## In2AlAs3 (space group Cmcm)
PBEsol results
remark: without LO-TO splitting
highest zone-center phonon frequency: 268 cm⁻¹

## CsIO3 (space group R3m), -2.4% biaxial strain in the (0001) plane, other dimensions held
BLYP results
remark: without LO-TO splitting
highest zone-center phonon frequency: 638 cm⁻¹

## TiPdSi (space group P4/nmm)
PBEsol results
remark: without LO-TO splitting
highest zone-center phonon frequency: 370 cm⁻¹

## MnFe5Al4 (space group P4/mmm)
PET-OMat-S (machine-learned potential) results
remark: without LO-TO splitting
highest zone-center phonon frequency: 354 cm⁻¹

## Pt2ZrTeSe5 (space group Cm)
MACE-MPA-0 (machine-learned potential) results
remark: without LO-TO splitting
highest zone-center phonon frequency: 227 cm⁻¹

## BeCd2Te2Se (space group Cm)
r²SCAN results
remark: without LO-TO splitting
highest zone-center phonon frequency: 475 cm⁻¹

## YTaN2O (space group P21/c)
MACE-MPA-0 (machine-learned potential) results
remark: without LO-TO splitting
highest zone-center phonon frequency: 842 cm⁻¹

## ScSbSTe2 (space group Imm2)
SevenNet-l3i5 (machine-learned potential) results
remark: without LO-TO splitting
highest zone-center phonon frequency: 273 cm⁻¹

## AgCu5P (space group P4/mmm)
MACE-MPA-0 (machine-learned potential) results
remark: without LO-TO splitting
highest zone-center phonon frequency: 306 cm⁻¹

## Ti2CrZn (space group P4/mmm)
PBEsol results
remark: without LO-TO splitting
highest zone-center phonon frequency: 298 cm⁻¹

## Cu2RhCo4Ni (space group P4/mmm)
r²SCAN results
remark: without LO-TO splitting
highest zone-center phonon frequency: 285 cm⁻¹

## ZrFeC2 (space group P4/nmm)
PET-OMat-S (machine-learned potential) results
remark: without LO-TO splitting
highest zone-center phonon frequency: 1019 cm⁻¹

## Al5Te6 (space group C2/m)
HSE06 results
remark: without LO-TO splitting
highest zone-center phonon frequency: 302 cm⁻¹

## Cr2NbWN4 (space group P3m1)
PET-OMat-S (machine-learned potential) results
remark: without LO-TO splitting
highest zone-center phonon frequency: 745 cm⁻¹

## TaRu5CoAl5 (space group I-4m2)
PBEsol results
remark: without LO-TO splitting
highest zone-center phonon frequency: 372 cm⁻¹

## Ba3Pd2P4 (space group C2/m)
r²SCAN results
remark: without LO-TO splitting
highest zone-center phonon frequency: 357 cm⁻¹

## PbSnBeSe3 (space group I4mm)
PET-OMAD-S (machine-learned potential) results
remark: without LO-TO splitting
highest zone-center phonon frequency: 592 cm⁻¹

## HfSnS2Se2 (space group C2/m)
rVV10 results
remark: without LO-TO splitting
highest zone-center phonon frequency: 283 cm⁻¹

## In5BN5P (space group Cm)
PET-MAD-S 1.6 (machine-learned potential) results
remark: without LO-TO splitting
highest zone-center phonon frequency: 1112 cm⁻¹

## TaAg8 (space group I4/mmm)
PBEsol results
remark: without LO-TO splitting
highest zone-center phonon frequency: 161 cm⁻¹

## Si5Ge6C (space group P3m1)
PET-OMAD-S (machine-learned potential) results
remark: without LO-TO splitting
highest zone-center phonon frequency: 616 cm⁻¹

## Ir2PtNi (space group Pmm2)
PBEsol results
remark: without LO-TO splitting
highest zone-center phonon frequency: 226 cm⁻¹

## B2 AgSc (space group Pm-3m)
AM05 results
remark: without LO-TO splitting
highest zone-center phonon frequency: 169 cm⁻¹

## RuRh3Co2 (space group P3m1)
PET-OMat-S (machine-learned potential) results
remark: without LO-TO splitting
highest zone-center phonon frequency: 254 cm⁻¹

## Ag2HgSiSe4 (space group Pmn2_1)
PET-OMAD-S (machine-learned potential) results
remark: without LO-TO splitting
highest zone-center phonon frequency: 407 cm⁻¹

## Be2Ag4SiGeSe8 (space group Amm2)
PET-MAD-S 1.6 (machine-learned potential) results
remark: without LO-TO splitting
highest zone-center phonon frequency: 513 cm⁻¹

## CoCu5 (space group P2/m)
EAM (force field) results
remark: without LO-TO splitting
highest zone-center phonon frequency: 286 cm⁻¹

## C4H5BrN2O (space group P-1), at 1 GPa
r²SCAN+D3(BJ) results
remark: without LO-TO splitting
highest zone-center phonon frequency: 3617 cm⁻¹

## Zn6SSe4Te (space group P3m1)
MACE-MPA-0 (machine-learned potential) results
remark: without LO-TO splitting
highest zone-center phonon frequency: 292 cm⁻¹

## Ni2SiGe (space group Fm-3m), at 8 GPa
r²SCAN results
remark: without LO-TO splitting
highest zone-center phonon frequency: 252 cm⁻¹

## BeHg3Se2Te2 (space group Cmm2)
PET-MAD-S 1.6+D3(BJ) (machine-learned potential) results
remark: without LO-TO splitting
highest zone-center phonon frequency: 479 cm⁻¹

## Ga4Al3P2As5 (space group Imm2)
PET-MAD-S 1.6 (machine-learned potential) results
remark: without LO-TO splitting
highest zone-center phonon frequency: 424 cm⁻¹